Calculated properties

* tetragonal Zr3Ga2 (#127): PET-OMat-S (machine-learned potential) enthalpy of formation -0.5 eV/atom